Task: estimate the PBE result for ordered Sn0.5Ge0.5Si4Pb (Cm).
Answer: formation energy referenced to the Cm phases of Sn3GeSi8 and Pb3GeSi8 2.789 meV/atom